DFT results

rhombohedral FeLa2LiO6 (space group R-3, #148) / r2SCAN+rVV10 (remark: not the ground state) / maximum local spin moment: 2.460 μB
NbSnS3Se (space group P3m1), P substituting for S (site 6 of 6), 1 in 18 / HSE06+D3(BJ) / density of states N(E) averaged over approximately EF ± 0.4 eV: 0.267 states/eV per atom
Fe6AlGe (space group P-6m2) / r2SCAN+rVV10 / density of states N(E) averaged over approximately EF ± 0.4 eV: 0.572 states/eV per atom / degree of spin polarisation around EF: -36.03 % / maximum local spin moment: 2.643 μB
cubic MgNiRhZr (space group F-43m, #216), neutral Zr on the Mg site (ZrMg), vs. pure elements, 32 atoms/cell / MS0 / formation enthalpy: -0.12 eV
orthorhombic Al4CuNiPt2 (space group Pmmm, #47) / MACE-MPA-0 (machine-learned potential) (remark: doubtful: it relaxed to a cell whose proportions differ from the given one's by over 8%) / transverse wave speed cT in a polycrystalline solid: 2.278 km s⁻¹ / elastic Debye temperature θD: 320.3 K
rhombohedral B6Ba2O12Pb (space group R-3, #148), neutral O vacancy defect (VO) (next to 1 B), cell size N_atoms = 42 / HSE / average outward displacement of the defect's nearest neighbors: -0.052 angstrom / maximum host-atom displacement Δr_max: 0.316 angstrom
Ag2TlAsS4 (space group I222) / GGA-PBEsol / formation energy per atom: -0.14 eV atom⁻¹
rhombohedral CuIn4Pd2 (space group R-3m, #166), (10-11) facet, t_film = 10.9 Å / vdW-DF3-opt2 / vacuum work function: 4.20 eV
trigonal niobium digermanide (space group P3212, #153), Bi incorporated on the Ge sublattice (BiGe), 1 of 18 replaced / MACE-MPA-0 (machine-learned potential) / ΔE_sub: 1.69 eV
cubic H3LiNi (space group Pm-3m, #221) / r2SCAN+rVV10 / density of states N(E) averaged over approximately EF ± 0.4 eV: 0.156 states/eV per atom
monoclinic Ge3SSeTe (space group Cm, #8), (010) facet, t_film = 4.0 Å / GGA-PBEsol / E_vac − E_VBM: 4.91 eV
tetragonal Hf2MnRh (space group P4/mmm, #123) / GGA-PBEsol / density of states N(E) averaged over approximately EF ± 0.4 eV: 0.464 states/eV per atom
SrAuBiSe3 (space group P21/m), (010) surface, 12.2 Å film / PET-MAD-S 1.6+D3(BJ) (machine-learned potential) / surface energy per unit area: 0.55 J m⁻²
tetragonal AlHf2 (space group I4/mcm, #140), (100) facet, t_film = 16.9 Å / r2SCAN+rVV10+SOC / vacuum work function: 3.36 eV
monoclinic Au3Bi2Sn2 (space group C2/m, #12) / GGA-PBEsol / cell volume per atom: 25.3 Å³ per atom
monoclinic GeSe4Sn (space group C2/c, #15) / rVV10 (remark: doubtful: it relaxed to a cell whose proportions differ from the given one's by over 8%; without LO-TO splitting) / highest Γ-point phonon frequency: 239 1/cm
hexagonal C4MoW3 (space group P-6m2, #187) / PET-OMAD-S (machine-learned potential) / bulk modulus B0: 356 GPa
monoclinic Fe7Ni2Pt3 (space group P2/m, #10), neutral O interstitial defect (O_i), cell size N_atoms = 24 / HSE / density of states N(E) averaged over approximately EF ± 0.4 eV: 0.343 states/eV per atom / degree of spin polarisation around EF: -47.68 % / net magnetic moment of the simulation cell (spin only): 49.45 μB / maximum local spin moment: 3.328 μB
Mg3TiRh4 (space group R-3m), neutral Mg vacancy (next to 6 Mg and 8 Rh), 32-atom cell / r²SCAN / average outward displacement of the defect's nearest neighbors: -0.032 angstrom / maximum host-atom displacement Δr_max: 0.045 angstrom
orthorhombic MoPt3 (space group Pmmm, #47), (110) facet, t_film = 9.0 Å / HSEsol / theoretical band gap: 0.00 eV
tetragonal BaS4Sr3 (space group P4/mmm, #123), (110) facet, t_film = 9.1 Å / GGA-PBEsol / electron affinity: 2.14 eV
tetragonal Hf2Si2W (space group P4/mbm, #127), (101) facet, t_film = 13.0 Å / r²SCAN / avg. NN distance rNN: 2.534 angstrom / vertical distance between the film's topmost and bottommost nuclei: 12.32 angstrom / minimum distance between any two atoms: 2.373 angstrom
trigonal H6Li2O6Pt (space group P-3, #147) / DD-r2SCANH / theoretical largest energy gap near the Fermi level: 5.659 eV / theoretical energy separation between the highest filled and lowest empty states: 5.659 eV
triclinic Cu2SSeTeZr (space group P-1, #2), Bi incorporated on the Te sublattice (BiTe), 1 of 4 replaced / GGA-PBEsol / theoretical energy separation between the highest filled and lowest empty states: 0.000 eV